Computed values

isolated ZnO(110) slab of 10 cation planes built from the B1 (Fm-3m) phase, 2×2 cell, with 3 H2O taken up on each face per 51 Å² cell; PBEsol on r2SCAN+rVV10 geometries (remark: not checked against measurements); E − E(bulk P63mc wurtzite + free H2O) at 0 K: 220.6 meV per cation; energy of the crystal that it was cut from relative to the bulk wurtzite (P63mc) phase: 226.5 meV per cation